Calculated properties

We ran PBEsol on Cu3Zn2Al5 (#8) and found that its density of states N(E) averaged over approximately EF ± 0.2 eV is 0.269 states/eV per atom.